Crystal & Symmetry & Method & ρ [g cm⁻³] & Energy above the convex hull of competing phases [meV per atom] & Cohesion energy [eV per atom] \\
\hline
AgCu3I4 & P-43m & r²SCAN+rVV10 & 6.30 & 42 & 2.84 \\